Calculated properties

Q: What does LDA on r2SCAN+rVV10 geometries give for an unsupported 6-cation-layer (100) slab cleaved from ferroelectric o-HfO₂ (Pca21) (clean 1×2 slab, polar direction c, 1 V_O and 2 substitutional Nd on Hf sites per 51 Å² cell, dopants in cation layer 2 (surface = 1)) (remark: the same calculation in r2SCAN+rVV10 missed its lab check; the doped film is only metastable; the doped film is only metastable with the dopants in the middle; includes a rearrangement of a face with the dopants in the middle)?
A: The E_seg (vs. film center, < 0 favorable) is -0.314 eV per Nd.

Q: What does LDA on r2SCAN+rVV10 geometries give for an unsupported 6-cation-layer ZrO₂ (101) slab cleaved from the tetragonal P42/nmc phase (indexing cell: 3.6 × 3.6 × 5.2 Å, surfaces: bare, defects per 45 Å² cell: 2 Nd_Zr and 1 V_O, dopant position: outermost cation layer) (remark: the same calculation in r2SCAN+rVV10 missed its lab check; the doped film is only metastable with the dopants in the middle; includes a rearrangement of a face with the dopants in the middle)?
A: The E_seg (vs. film center, < 0 favorable) is -0.793 eV per Nd.